Relaxed structures from a DFT study of these cases:
- a Ge dangling bond (backed by two Ge and one O) with added OH near the interface of Al2O3 on Ge(001)
- a Ge dangling bond (backed by two Ge and one O) near the interface of Al2O3 on Ge(001)

They can include metastable forms and reference structures, such as a clean host or a free molecule. Learned potentials proposed many of the starting structures, and made any amorphous part.

A periodic cell (Al52Ge96H4O91), relaxed in HSE06:
243
Lattice="11.3521 0 0 0 11.3521 0 0.9681 0.4424 29.8057" pbc="T T T"
O 6.498 0.331 0.102
O 8.546 8.789 0.183
Ge 4.459 4.232 0.444
Ge 2.15 1.988 0.59
Ge 7.646 1.506 0.792
Ge 10.659 4.874 0.775
Ge 1.128 6.543 0.812
Ge 7.513 7.458 0.843
Ge 5.197 10.723 0.813
Ge 9.912 9.722 0.926
Ge 6.066 3.01 1.944
Ge 3.156 5.761 1.937
Ge 0.396 3.07 1.982
Ge 3.397 0.441 2.097
Ge 8.911 5.88 2.122
Ge 0.311 8.496 2.091
Ge 5.962 8.785 2.128
Ge 8.905 0.112 2.28
Ge 1.81 10.148 3.295
Ge 7.411 4.46 3.423
Ge 4.513 7.262 3.389
Ge 10.397 1.602 3.471
Ge 1.848 4.367 3.502
Ge 4.751 1.715 3.611
Ge 10.256 7.263 3.645
Ge 7.449 10.058 3.632
Ge 8.873 3.017 4.828
Ge 5.999 5.89 4.837
Ge 3.143 8.708 4.817
Ge 0.445 0.169 4.857
Ge 0.386 5.789 4.902
Ge 6.064 0.18 4.977
Ge 3.239 3.033 4.983
Ge 8.87 8.682 5.034
Ge 1.819 1.567 6.339
Ge 7.497 1.611 6.332
Ge 10.287 4.403 6.292
Ge 4.634 4.489 6.335
Ge 7.414 7.242 6.346
Ge 1.755 7.28 6.29
Ge 4.584 10.089 6.281
Ge 10.332 10.145 6.319
Ge 3.213 0.137 7.739
Ge 8.905 0.19 7.743
Ge 0.343 2.988 7.708
Ge 6.042 3.027 7.72
Ge 8.868 5.816 7.712
Ge 3.186 5.881 7.722
Ge 0.34 8.678 7.724
Ge 5.998 8.692 7.717
Ge 4.626 1.58 9.14
Ge 1.759 4.429 9.122
Ge 7.47 4.411 9.138
Ge 4.592 7.286 9.138
Ge 10.26 7.251 9.147
Ge 1.765 10.088 9.12
Ge 7.44 10.108 9.125
Ge 10.301 1.6 9.163
Ge 0.377 0.166 10.524
Ge 3.139 2.96 10.534
Ge 6.038 5.854 10.489
Ge 3.148 8.673 10.533
Ge 6.061 0.189 10.574
Ge 8.854 2.99 10.568
Ge 0.343 5.837 10.567
Ge 8.826 8.67 10.556
Ge 4.605 4.418 11.833
Ge 4.555 10.11 11.895
Ge 10.271 10.139 11.893
Ge 1.733 1.546 12.026
Ge 7.484 1.584 12.044
Ge 10.297 4.371 11.973
Ge 7.389 7.239 11.981
Ge 1.74 7.295 11.993
Ge 5.963 3.057 13.319
Ge 3.212 5.795 13.265
Ge 8.865 5.8 13.338
Ge 5.898 8.689 13.32
Ge 11.654 8.787 13.358
Ge 3.176 11.451 13.41
Ge 8.997 11.531 13.429
Ge 11.584 2.877 13.468
Ge 1.829 4.328 14.637
Ge 7.395 10.107 14.602
Ge 4.676 1.512 14.741
Ge 10.222 7.33 14.693
Ge 7.467 4.354 14.772
Ge 4.494 7.231 14.763
Ge 1.664 10.17 14.918
Ge 10.149 1.647 15.158
Ge 11.791 5.896 15.83
Ge 6.49 0.515 15.973
Ge 6.278 6.079 15.992
Ge 8.568 8.577 16.033
Ge 3.112 2.799 16.103
Ge 2.775 8.365 16.153
Ge 7.932 2.517 16.357
Ge 0.582 0.447 16.559
O 7.497 7.234 16.655
O 1.515 7.066 16.82
H 11.057 5.207 16.994
O 1.77 1.916 17.069
O 6.366 3.182 17.343
O 9.088 9.504 17.381
H 6.002 11.527 17.367
O 3.564 9.149 17.453
O 3.565 3.568 17.632
O 5.775 5.865 17.706
O 8.694 2.376 18.02
O 11.706 10.989 18.058
O 6.44 9.125 18.163
Al 5.232 4.241 18.384
Al 1.824 3.16 18.555
Al 0.976 6.764 18.588
Al 6.567 7.349 18.566
Al 4.756 9.17 18.678
O 1.672 5.098 18.805
Al 7.027 2.445 18.939
O 11.39 3.083 18.937
Al 8.32 9.371 18.975
O 5.733 1.333 19.167
O 1.241 8.336 19.167
O 10.728 6.214 19.306
O 8.11 7.582 19.395
Al 11.662 9.78 19.369
Al 9.855 2.251 19.501
O 5.013 7.668 19.554
O 6.592 3.975 19.716
O 4.341 4.769 19.808
O 10.031 9.161 19.829
O 4.409 10.414 19.883
O 7.645 10.713 19.93
Al 11.188 4.591 20.005
O 2.457 2.994 20.203
Al 5.962 11.339 20.154
O 8.09 1.921 20.288
Al 2.693 4.911 20.334
Al 9.76 7.433 20.333
O 10.232 0.714 20.492
O 9.751 3.753 20.649
O 1.293 10.673 20.703
Al 5.593 4.42 21.122
O 2.944 6.549 21.105
Al 3.044 10.464 21.057
Al 8.522 0.35 21.233
O 1.046 4.937 21.265
Al 4.524 7.496 21.261
Al 8.378 3.14 21.564
Al 11.507 0.37 21.674
O 5.643 6.107 21.679
O 11.142 7.311 21.695
Al 2.641 2.339 21.838
O 8.744 6.982 21.836
Al 1.379 6.573 21.934
O 6.188 11.54 21.919
O 3.395 0.636 21.986
O 4.531 3.294 22.028
O 6.157 8.483 22.019
O 3.464 8.981 21.961
O 0.889 1.835 22.299
Al 7.037 6.981 22.3
O 7.242 4.189 22.353
O 8.441 10.37 22.439
O 8.755 1.685 22.516
Al 4.857 0.576 23.027
Al 6.724 9.875 22.962
Al 10.037 7.035 23.052
O 11.07 10.82 23.151
O 2.522 3.181 23.457
O 1.648 6.63 23.604
Al 3.838 9.069 23.707
Al 4.243 3.44 23.757
O 5.1 10.348 23.79
Al 9.352 10.047 23.925
Al 0.831 2.619 24.008
O 7.312 6.417 23.972
Al 7.069 4.562 24.106
Al 8.789 1.781 24.227
O 10.324 5.684 24.216
O 10.116 8.379 24.16
O 4.78 1.81 24.288
O 4.428 7.594 24.323
O 10.228 2.815 24.434
O 7.593 9.147 24.4
O 5.258 4.741 24.486
Al 0.886 10.793 24.484
O 7.294 2.686 24.613
O 2.506 9.966 24.571
Al 12.057 5.836 24.724
O 1.227 1.126 24.974
O 8.864 11.52 24.964
O 0.848 4.145 25.156
Al 7.587 7.617 25.279
Al 9.881 4.314 25.398
Al 4.913 6.344 25.373
O 8.109 4.64 25.681
O 11.236 9.973 25.669
Al 10.706 8.213 25.95
Al 5.033 1.516 26.039
O 11.937 6.847 26.176
Al 3.127 10.052 26.289
O 3.654 0.497 26.391
Al 7.222 3.201 26.35
O 6.328 6.952 26.411
O 8.964 7.727 26.375
O 6.432 0.504 26.507
Al 2.051 1.349 26.591
O 2.789 2.967 26.557
O 3.814 5.809 26.664
Al 8.327 11.674 26.7
O 5.475 3.101 26.805
Al 0.946 3.758 26.933
O 2.647 8.381 26.875
O 8.436 2.142 27.003
O 10.467 3.977 27.038
O 4.709 9.521 26.974
Al 2.12 6.674 27.232
O 1.665 10.926 27.236
Al 3.679 4.169 27.442
Al 11.218 10.514 27.427
O 11.962 2.086 27.46
O 7.813 10.026 27.499
Al 6.073 10.438 27.483
O 9.956 11.718 27.502
Al 10.138 2.231 27.744
O 10.647 8.857 27.709
O 1.884 4.945 27.824
Al 8.913 8.678 27.914
Al 6.396 6.832 28.214
Al 3.807 8.463 28.278
O 6.288 5.197 28.837
O 2.502 7.279 28.937
O 7.979 7.503 28.93
O 5.203 7.758 28.993
Al 2.059 11.082 28.967
O 5.445 10.785 29.086
O 2.644 1.317 29.162
H 11.084 5.032 29.192
H 4.201 10.347 29.32
O 11.735 10.771 29.307
O 9.736 2.566 29.449
O 4.066 3.701 29.367
O 3.248 9.873 29.352

A periodic cell (Al52Ge96H4O91), relaxed in HSE06:
243
Lattice="11.3521 0 0 0 11.3521 0 0.9681 0.4424 29.8057" pbc="T T T"
O 6.59 0.228 0.1
O 8.547 8.75 0.103
Ge 4.395 4.234 0.48
Ge 2.074 1.967 0.565
Ge 5.123 10.731 0.581
Ge 7.616 1.503 0.775
Ge 10.623 4.891 0.771
Ge 1.101 6.561 0.812
Ge 7.489 7.454 0.818
Ge 9.884 9.724 0.877
Ge 6.006 2.976 1.933
Ge 3.376 0.401 2.007
Ge 0.343 3.066 1.97
Ge 3.102 5.761 1.964
Ge 5.859 8.797 1.978
Ge 8.872 5.883 2.119
Ge 0.267 8.505 2.075
Ge 8.877 0.111 2.255
Ge 1.782 10.15 3.257
Ge 7.366 4.444 3.396
Ge 4.491 7.275 3.35
Ge 10.362 1.593 3.463
Ge 1.792 4.353 3.499
Ge 7.362 10.044 3.537
Ge 4.683 1.678 3.574
Ge 10.216 7.268 3.633
Ge 0.418 0.161 4.837
Ge 8.83 3.006 4.81
Ge 5.963 5.889 4.807
Ge 3.112 8.707 4.785
Ge 6.018 0.163 4.935
Ge 0.339 5.788 4.893
Ge 3.193 3.011 4.961
Ge 8.796 8.692 4.98
Ge 1.78 1.557 6.332
Ge 7.449 1.595 6.302
Ge 10.243 4.395 6.278
Ge 4.593 4.48 6.303
Ge 7.376 7.239 6.32
Ge 1.723 7.277 6.265
Ge 4.548 10.082 6.261
Ge 10.278 10.138 6.279
Ge 3.18 0.128 7.726
Ge 8.866 0.184 7.719
Ge 0.305 2.983 7.696
Ge 6.003 3.019 7.695
Ge 8.83 5.815 7.695
Ge 3.151 5.873 7.7
Ge 0.294 8.674 7.693
Ge 5.961 8.684 7.7
Ge 4.593 1.574 9.127
Ge 10.262 1.592 9.147
Ge 1.726 4.423 9.109
Ge 7.433 4.404 9.119
Ge 10.228 7.245 9.131
Ge 4.556 7.276 9.122
Ge 1.724 10.079 9.1
Ge 7.407 10.099 9.11
Ge 0.342 0.16 10.511
Ge 3.109 2.956 10.525
Ge 6.005 5.847 10.477
Ge 3.111 8.665 10.518
Ge 8.798 8.665 10.546
Ge 6.032 0.184 10.562
Ge 8.821 2.986 10.555
Ge 11.664 5.832 10.556
Ge 4.578 4.412 11.829
Ge 4.526 10.1 11.883
Ge 10.245 10.133 11.89
Ge 1.702 1.539 12.016
Ge 7.455 1.579 12.035
Ge 10.268 4.364 11.966
Ge 7.362 7.229 11.97
Ge 1.71 7.288 11.987
Ge 5.944 3.056 13.318
Ge 3.184 5.788 13.261
Ge 8.838 5.792 13.337
Ge 5.874 8.68 13.311
Ge 11.631 8.783 13.361
Ge 3.152 11.446 13.4
Ge 8.97 11.527 13.426
Ge 11.559 2.871 13.466
Ge 1.807 4.321 14.64
Ge 7.366 10.103 14.598
Ge 4.654 1.509 14.73
Ge 10.195 7.325 14.693
Ge 7.456 4.338 14.784
Ge 4.476 7.218 14.761
Ge 1.655 10.163 14.921
Ge 10.131 1.635 15.162
Ge 11.773 5.897 15.829
Ge 6.458 0.505 15.972
Ge 6.259 6.066 15.996
Ge 8.547 8.583 16.036
Ge 3.101 2.795 16.107
Ge 2.775 8.361 16.162
Ge 7.922 2.489 16.374
Ge 0.573 0.437 16.561
O 7.457 7.249 16.666
O 1.506 7.062 16.821
H 11.046 5.215 17.003
O 1.762 1.908 17.078
O 6.363 3.14 17.371
O 9.081 9.505 17.385
H 5.96 11.521 17.366
O 3.578 9.123 17.472
O 3.571 3.546 17.644
O 5.779 5.845 17.72
O 8.69 2.331 18.046
O 11.707 10.977 18.064
O 6.461 9.143 18.2
Al 5.238 4.219 18.397
Al 1.825 3.14 18.567
Al 0.976 6.741 18.583
Al 6.585 7.346 18.551
Al 4.772 9.167 18.694
O 1.672 5.075 18.798
Al 7.029 2.394 18.965
O 11.393 3.047 18.97
Al 8.338 9.357 18.99
O 5.775 1.242 19.189
O 1.244 8.308 19.18
O 10.733 6.189 19.316
O 8.128 7.564 19.381
Al 11.682 9.764 19.368
Al 9.846 2.21 19.527
O 5.044 7.666 19.574
O 6.579 3.925 19.732
O 4.347 4.763 19.824
O 10.05 9.146 19.828
O 4.442 10.383 19.927
Al 11.178 4.563 20.019
O 7.691 10.636 20.047
O 2.475 2.997 20.215
Al 6.01 11.277 20.215
O 8.091 1.868 20.327
Al 2.688 4.908 20.325
Al 9.77 7.417 20.32
O 10.244 0.682 20.535
O 9.742 3.723 20.662
O 1.342 10.678 20.681
Al 5.598 4.404 21.136
O 2.93 6.553 21.078
Al 3.08 10.456 21.083
O 1.037 4.945 21.266
Al 4.503 7.473 21.261
Al 8.526 11.648 21.339
Al 11.598 0.42 21.631
Al 8.377 3.105 21.583
O 5.631 6.104 21.69
O 11.136 7.347 21.706
O 8.749 6.95 21.803
Al 2.707 2.367 21.859
Al 1.367 6.59 21.914
O 3.427 0.634 22.005
O 3.49 8.964 21.988
O 6.242 11.512 21.984
O 4.548 3.271 22.057
O 6.224 8.487 22.108
O 0.944 1.875 22.297
O 7.237 4.192 22.328
Al 7.049 6.954 22.276
O 8.794 1.659 22.549
O 8.471 10.323 22.669
Al 10.007 7.069 23.042
Al 4.883 0.579 23.055
Al 6.733 9.846 23.106
O 11.239 10.859 23.126
O 2.554 3.222 23.479
O 1.665 6.682 23.577
Al 3.836 9.031 23.745
Al 4.276 3.423 23.806
O 5.078 10.348 23.836
O 7.37 6.411 23.943
Al 0.869 2.671 24.015
Al 9.73 10.221 23.955
Al 7.086 4.557 24.09
O 10.347 5.748 24.214
O 9.969 8.423 24.16
O 4.796 1.796 24.316
Al 8.845 1.81 24.258
O 10.272 2.87 24.407
O 4.4 7.545 24.35
O 5.28 4.739 24.517
Al 1.011 10.873 24.523
O 7.356 2.731 24.553
O 2.547 9.979 24.602
Al 12.089 5.888 24.709
O 7.105 9.099 24.829
O 1.289 1.198 24.996
O 9.019 11.551 24.974
O 0.857 4.205 25.16
Al 9.899 4.365 25.376
Al 4.873 6.31 25.425
Al 7.603 7.45 25.354
O 11.184 10.03 25.554
O 8.126 4.673 25.661
Al 10.682 8.219 25.917
Al 5.145 1.422 26.066
O 11.965 6.928 26.133
O 6.562 11.7 26.109
Al 7.273 3.197 26.307
Al 6.376 9.956 26.275
Al 3.18 10.098 26.324
O 3.676 0.532 26.439
O 9.007 7.608 26.391
O 6.316 6.848 26.457
Al 2.079 1.41 26.668
O 2.744 3.058 26.652
O 3.742 5.848 26.713
Al 8.365 11.651 26.7
O 5.632 2.941 26.807
O 4.804 9.484 26.813
O 8.475 2.116 26.925
Al 0.886 3.804 26.934
O 2.663 8.465 26.931
O 10.43 4.02 27.025
O 1.639 10.967 27.186
Al 2.093 6.789 27.257
O 7.889 9.942 27.3
O 11.916 2.128 27.437
Al 11.222 10.543 27.403
Al 3.436 4.315 27.605
O 10.669 8.88 27.628
O 9.954 11.719 27.553
Al 10.121 2.245 27.744
O 1.748 5.048 27.854
Al 8.945 8.647 27.906
Al 6.389 6.813 28.264
Al 3.86 8.551 28.332
H 4.59 10.787 28.809
O 5.487 11.18 28.764
O 6.247 5.192 28.892
O 7.995 7.463 28.905
Al 2.081 11.052 28.946
O 2.543 7.294 28.958
O 5.235 7.793 29.021
O 2.535 1.355 29.094
H 11.014 5.038 29.206
O 3.304 9.939 29.277
O 11.743 10.747 29.274
O 9.674 2.611 29.425
O 3.952 3.765 29.378
